Simulation summary

WMoS2Te2 (space group Cm) | PET-OMAD-S+D3(BJ) (machine-learned potential) | lowest zone-center optical phonon frequency (negative if imaginary): 100.1 cm⁻¹
Ta2WCN2 (space group Amm2) | MACE-MPA-0 (machine-learned potential) | lowest zone-center optical phonon frequency (negative if imaginary): 102.9 cm⁻¹